Simulation summary

Compound; Theory; Result
I-42d CuAlS2(101) on Pnma LaLuO3(100); r2SCAN+rVV10 with HSE06 band edges; "band offset VBM(CuAlS2) − VBM(LaLuO3) 2.36 eV; band offset CBM(CuAlS2) − CBM(LaLuO3) -1.06 eV"
orthorhombic Zn2SnO4(101) [spinel (111)]/hexagonal Sc2O2S(0001) heterojunction; r2SCAN+rVV10 with HSE06 band edges; "band offset VBM(Zn2SnO4) − VBM(Sc2O2S) -1.40 eV; band offset CBM(Zn2SnO4) − CBM(Sc2O2S) -1.83 eV"